| compound | symmetry | case | theory | remark | result |
|---|---|---|---|---|---|
| PbBa2GeO6 | P2_1, monoclinic | - | hybrid DFT (HSE06) | doubtful | harmonic average of the effective mass of holes over crystal directions 3.857 m₀ |
| Hg4Cd2STe5 | P3m1, trigonal | ε_[1-100] = +1.5%, uniaxial | DFT (r2SCAN) | - | unit-cell edge length a 4.616 Å; unit-cell parameter c 22.30 Å; D_calc 6.929 g/cm³; mean nearest-neighbor separation 2.768 Å; minimum distance from S to its nearest neighbors 2.537 Å; maximum first-shell bond length around sulfur 2.765 Å |
| scandium monotelluride | P6_3/mmc, hexagonal | external pressure of 1.5 GPa | DFT-PBEsol | - | density of states N(E) averaged over approximately EF ± 0.2 eV 0.531 states/eV per atom |
| AgCuZnSiTeSe3 | P1 | - | r²SCAN+D4 | - | volume 23.6 Å³/atom |
| TiNbCo6 | P4/mmm | - | SevenNet-0 (machine-learned potential) | - | E_form -0.23 eV per atom |
| Ag2CuCoCa4N2 | I4/mmm, tetragonal | - | DFT-PBEsol | - | volume 17.9 Å³/atom |
| YScIn2N4 | I4/mmm | at 4 GPa | DFT-PBEsol | - | computed VBM–CBM gap 0.19 eV |
| LaBaN4 | C2, monoclinic | - | PET-OMAD-S (machine-learned potential) | - | bulk elastic modulus 58 GPa |
| Sc6AsP2Se3 | C2/m, monoclinic | - | PET-MAD-S 1.6 (machine-learned potential) | - | polycrystalline shear modulus in the Voigt-Reuss-Hill approximation 54.77 GPa; aggregate Young's modulus Y (VRH) 135.7 GPa; ω_max(Γ) of the simulation cell 287.0 1/cm; enthalpy of mixing ΔH_mix from the P4/mmm end members Sc2AsSe and Sc2PSe -1.271 meV per atom; Poisson's ratio from the Hill-averaged bulk and shear moduli 0.239; polycrystalline longitudinal sound velocity 5.960 km/s |
| HfIr | P4/mmm | - | optB88-vdW | - | minimum optical phonon frequency ω_min at the Γ point (imaginary modes negative) 122.3 1/cm |
| ReBa2H7 | Cm, monoclinic | - | vdW-DF-cx | - | volume 14.1 Å³/atom |
| Zn2SSe | I-42d | -1% biaxial strain in the (110) plane | DFT-PBEsol | - | minimum optical phonon frequency ω_min at the Γ point (imaginary modes negative) 74.67 1/cm |
| Ga2Mg2PN | Imma, orthorhombic | - | AM05 | - | volume 16.2 Å³/atom |
| MoAs2 | C2/m | +4.5% shear strain between [001] and [010] | DFT (r2SCAN) | - | density of states N(E) averaged over approximately EF ± 0.2 eV 0.318 states/eV per atom; E(ε) − E(0) 8.035 meV per atom; shearing stress 3.373 GPa |
| FeGaSi | F-43m | on the lattice of FeGaGe | DFT (r2SCAN) | doubtful: the cells may be in different spin or electronic states, so their differences needn't come from the stated change | net magnetic moment μ 0.64 μB/atom |
| Al3CuRu2 | Amm2, orthorhombic | - | DFT-PBEsol | - | minimum optical phonon frequency ω_min at the Γ point (imaginary modes negative) 90.56 1/cm |
| Mg2Ag2Sr3P4 | P-3m1, trigonal | +2% biaxial strain in (10-10), no Poisson relaxation | DFT-PBEsol | - | computed VBM–CBM gap 0.16 eV |
| AlGaSb2 | Pmm2, orthorhombic | - | vdW-DF-cx | doubtful | average electron effective mass 0.04 m₀ |
| fluorite-type lanthanum dihydride | Fm-3m, cubic | biaxially strained by +3% in the (110) plane | HISS | - | density of states N(E) averaged over approximately EF ± 0.2 eV 0.250 states/eV per atom; mean magnitude of the group velocity on the Fermi surface 6.521 10⁵ m/s; E(ε) − E(0) 12.11 meV per atom; mean biaxial stress (tension positive) 4.150 GPa |
| BiAgOSe | P4/nmm, tetragonal | biaxially strained by +1.5% in the (110) plane | DFT (LDA) | - | E(ε) − E(0) 3.913 meV per atom; mean biaxial stress (tension positive) 2.232 GPa |
| TiCr3 | Immm | - | DFT (r2SCAN) | - | E_form 0.24 eV per atom |
| YPSe4 | P-1, triclinic | external pressure of 1 GPa | r²SCAN+D3(BJ) | - | volume 25.7 Å³/atom |
| Pt2SrBaGe6 | Amm2, orthorhombic | - | PBEsol+U+SOC | - | computed VBM–CBM gap 0.00 eV |
| CuTa2Sb3 | P-4m2 | - | PET-OMat-S (machine-learned potential) | - | bulk elastic modulus 123 GPa |